Compound	Symmetry	System	Theory	Remark	Result
MgB4 (magnesium tetraboride)	Pnma	Mg(i) migration, path: the easiest	r²SCAN on a learned potential's paths	-	migration barrier 0.32 eV
zinc blende ZnS	-	La(i) migration, 3+ charge state	RPA+ on HSE06's orbitals	this method missed its lab check	migration barrier (in all three dimensions) 0.96 eV
corundum aluminum(III) oxide	-	O-vacancy-assisted migration of O-site C, 2- charge state	RPA+ on r²SCAN's orbitals	At the highest saddle the closed shell isn't the lowest electronic state; this method missed its lab check	migration barrier (in all three dimensions) 5.09 eV
rhombohedral yttrium oxide fluoride	-	Li(i) migration, 1+ charge state	RPA+ on HSE06's orbitals	The lowest form's or the saddle's largest moves, in the smaller cell and then in HSE06, add up to over 0.8 Å, so HSE06's value is less sure; this method missed its lab check	migration barrier (within the (0 0 1) plane) 2.00 eV
zinc blende boron monoarsenide	-	P(i) migration, 1- charge state	RPA+ on r²SCAN's orbitals	r2SCAN's gap at that k-point is only 0.23 eV in one structure, and the RPA is unsure at small gaps; r2SCAN's own value at that k-point differs by 0.38 eV from that with the cell's usual sampling, so the defect's levels disperse or its state differs; this method missed its lab check	migration barrier (in all three dimensions) 1.61 eV
diamond-cubic germanium	-	W(i) migration, 1+ charge state, unpaired electrons: 1	r2SCAN meta-GGA	The search reached its limit of time before it had tried every likely hop, so a lower path is likelier than usual; If the spin changes on the way, to 3 unpaired electrons, the barrier in r2SCAN in the smaller cell could be as low as 0.66 eV	migration barrier (in all three dimensions) 1.04 eV
wurtzite zinc monoxide	-	Ag(i) migration, 1+ charge state	RPA+ on r²SCAN's orbitals	this method missed its lab check	migration barrier (within the (0 0 1) plane) 0.47 eV
Sc2O3	Ia-3	W migration by the interstitial mechanism, bixbyite, charge +6	r2SCAN meta-GGA	r2SCAN's barrier changed by -1.05 eV from the smaller supercell to the larger, so it may not be converged in the cell's size; In r2SCAN a form with the displaced host atom further from the guest, or the host further rearranged, lies up to 1.3 eV below the lowest compact form	migration barrier (in all three dimensions) 2.49 eV
rutile tin(IV) oxide	-	S(i) migration, 2+ charge state	HSE06 hybrid DFT	-	migration barrier (along [0 0 1]) 1.40 eV
Bi2SeS2	Immm	Bi(i) migration, ion charge: 3, path: the easiest	HSE06 on a learned potential's paths	-	migration barrier 0.66 eV
Ca5B3O9F	Cm	F(i) migration, ion charge: -1, path: the easiest	r²SCAN on a learned potential's paths	-	migration barrier 0.05 eV
hexagonal boron nitride	-	Co(i) migration, neutral charge state, unpaired electrons: 1	HSE06 hybrid DFT	-	migration barrier (within the (0 0 1) plane) 0.04 eV
zinc blende gallium(III) antimonide	-	S(i) migration, neutral charge state	HSE06 hybrid DFT	The final single points moved r2SCAN's barrier by -0.23 eV, so it depends on the k-points, or on which electronic state a run finds	migration barrier (in all three dimensions) 0.85 eV
AlAs	F-43m	Se migration by the vacancy mechanism, zinc-blende, on As's site, paired with a vacancy of As, charge +2	HSE06 hybrid DFT	The guest and the vacancy have formal charges of one sign, so they may repel, and be kept together only by the definition	migration barrier (in all three dimensions) 2.39 eV; top of the highest hop in which the guest moves 2.03 eV
diamond-cubic elemental silicon	-	Pd(i) migration, neutral charge state	CCSD(T) embedded in RPA+	-	migration barrier (in all three dimensions) 0.20 eV
La3Si2O8Cl	C2/c	vacancy-mediated Cl self-diffusion, ion charge: -1, path: the easiest	HSE06 on a learned potential's paths	-	migration barrier 0.88 eV